Simulation summary

| compound | space group | method | remark | energy of formation [eV/atom] |
|---|---|---|---|---|
| Ag2In2Te3Se | Pc, monoclinic | r²SCAN | - | -0.41 |
| Bi4SiGeO10 | Cm, monoclinic | SCAN | doubtful: it includes the strain energy of another functional's geometry | -1.71 |
| CsSn2Br5 | I4/mcm, tetragonal | SevenNet-0+D3(BJ) (machine-learned potential) | - | -1.34 |
| Ga5Al2N5As2 | Cm, monoclinic | r²SCAN | - | -0.56 |
| RbAgH2Br4 | I222 | r²SCAN+D3(BJ)-ATM | - | -0.88 |
| Hf2AsP | R3m, rhombohedral | r²SCAN | - | -1.30 |
| Pb2GeTe2Se | C2/c, monoclinic | r²SCAN | - | -0.35 |
| Li4Ba2Cd4Si3Ge | Cm | PET-OMat-S (machine-learned potential) | - | -0.33 |
| Hf3TaSe4Te4 | Cm | DFT-LDA | doubtful: it includes the strain energy of another functional's geometry | -0.92 |
| WCr | Imma | r²SCAN | - | 0.20 |
| In8Bi4Se3S | C222, orthorhombic | PET-OMat-S (machine-learned potential) | - | -0.19 |
| CsVS2 | C2/c, monoclinic | PET-OMat-S (machine-learned potential) | - | -1.14 |
| Sc4Pt2CuZn | R-3m, rhombohedral | r²SCAN+SOC | doubtful: it includes the strain energy of another functional's geometry | -0.88 |
| Ti4Nb3 | I4/mmm, tetragonal | r²SCAN+D3(BJ) | - | 0.06 |
| Ge4Sb2Te5Se | Pm, monoclinic | HSE | doubtful: it includes the strain energy of another functional's geometry | -0.02 |
| Cd2Sn2P3As | C2 | GGA-PBEsol | - | -0.08 |
| LaCeIr2Ga6 | Amm2, orthorhombic | WC | doubtful: it includes the strain energy of another functional's geometry | -0.63 |
| Ca5Pd4Ag | P4/mmm | MACE-MPA-0 (machine-learned potential) | - | -0.62 |
| GaAlP2 | P21/m, monoclinic | GGA-PBEsol | - | -0.30 |
| NiV2F12 | P-1, triclinic | r²SCAN | doubtful: it includes the strain energy of another functional's geometry | -2.81 |
| SnPt2STe3Se2 | Cm, monoclinic | HSE06+D3(BJ) | doubtful: it includes the strain energy of another functional's geometry | -0.35 |
| BaMg2O3 | Immm, orthorhombic | OFR2 | doubtful: it includes the strain energy of another functional's geometry | -2.70 |
| Ag3InGa3 | P63/mmc, hexagonal | r²SCAN | - | 0.08 |
| Zr3Sc3Sn2 | Fmmm, orthorhombic | GGA-PBEsol | - | -0.44 |